Simulation summary

1. monoclinic (P21/c) HfO2 with Sc on 3.12% of the cation sites and H on 1.56% of the anion sites, stress-free, one quasi-random Hf31ScO63H cell: hybrid DFT (HSE06) (remark: not checked against measurements) mean electronic dielectric constant 4.27
2. polar orthorhombic (Pca21) ZrO2 with La on 12.5% of the cation sites and compensating vacancies on 3.12% of the O sites, with the dopants clustered on neighbouring sites, stress-free, Zr28La4O62 cell: hybrid DFT (HSE06) (remark: not checked against measurements; the polar phase is strongly distorted; the cell is held, and may deform if free) mean electronic dielectric constant 4.57
3. polar orthorhombic ZrO2 with Ce substituting for 25% of the cations, unstressed, disorder represented by a single Zr24Ce8O64 quasirandom cell: hybrid DFT (HSE06) (remark: not checked against measurements; the polar phase is strongly distorted) mean electronic dielectric constant 4.91
4. tetragonal polymorph of ZrO2 (P42/nmc) with titanium replacing 6.25% of the host cations, unstressed, disorder represented by a single Zr30Ti2O64 quasirandom cell: DFT-LDA (remark: not checked against measurements; the cell is held, and may deform if free) mean electronic dielectric constant 5.68
5. P21/c monoclinic ZrO2 with 6.25% Y and 3.12% Ce cation-site substitution and 1.56% compensating O-site vacancies, unstressed, disorder represented by a single Zr29Y2CeO63 quasirandom cell: hybrid DFT (HSE06) (remark: not checked against measurements) mean electronic dielectric constant 4.48
6. 3.12 cat.% Al + 3.12 cat.% Sc co-doped tetragonal Hf0.5Zr0.5O2 (P42/nmc) with compensating O vacancies on 1.56% of O sites, unstressed, disorder represented by a single Hf15Zr15AlScO63 quasirandom cell: DFT (PBEsol) (remark: not checked against measurements; the tetragonal cell is distorted, and is tetragonal only on average) mean electronic dielectric constant 5.27
7. monoclinic (P21/c) HfO2 with N on 1.56% of the anion sites and F on 1.56% of the anion sites, Hf32O62NF periodic cell, no epitaxial constraint, relaxed lattice: DFT-LDA (remark: not checked against measurements) mean electronic dielectric constant 4.99
8. tetragonal (P42/nmc) HfO2 with La on 12.5% of the cation sites, Ce on 6.25% of the cation sites and compensating vacancies on 3.12% of the O sites, stress-free, one quasi-random Hf26La4Ce2O62 cell: hybrid DFT (HSE06) (remark: not checked against measurements; the tetragonal cell is distorted, and is tetragonal only on average; the cell is held, and may deform if free) mean electronic dielectric constant 4.42
9. t-HfO2 (P42/nmc), polar-phase (001) in-plane lattice, ε∥ = -1%, this phase in its lowest-energy epitaxial orientation: r2SCAN+rVV10 (remark: not checked against measurements) mean electronic dielectric constant 4.77
10. HfO2 in the tetragonal P42/nmc structure with Nd replacing 6.25% of the cations, charge-balanced by vacancies on 1.56% of the O sites, epitaxially strained to the (111) plane of the polar phase at -2% biaxial strain, in its own lowest-energy orientation, single Hf30Nd2O63 SQS: r2SCAN+rVV10 (remark: not checked against measurements; the tetragonal cell is distorted, and is tetragonal only on average) mean electronic dielectric constant 4.72
11. HfO2 in the tetragonal P42/nmc structure with Er replacing 6.25% of the cations, charge-balanced by vacancies on 1.56% of the O sites, epitaxially strained to the (111) plane of the polar phase at -2% biaxial strain, in its own lowest-energy orientation, single Hf30Er2O63 SQS: r2SCAN+rVV10 (remark: not checked against measurements; the tetragonal cell is distorted, and is tetragonal only on average) mean electronic dielectric constant 4.65
12. polar orthorhombic (Pca21) HfO2 with Nd on 6.25% of the cation sites and compensating vacancies on 1.56% of the O sites, unstressed, disorder represented by a single Hf30Nd2O63 quasirandom cell: DFT-LDA (remark: not checked against measurements) mean electronic dielectric constant 5.12